bare a-Al₂O₃, In atom (bonded to 2 C, and to O of the surface) of intact adsorbed InMe3, coverage = 0.90/nm2
functional: r2SCAN on r2SCAN+rVV10 geometries
remark: one small patch, and a learned potential made the glass; partly dissociated, with a bond stretched by over 18%; at best metastable, as a reacted form is lower
In Bader charge (ground state): 1.32 e
final-state Bader charge of In, including the core-hole charge: 1.71 e
core-hole-induced increase in the adsorbate's Bader electron count (overestimates CT): 0.15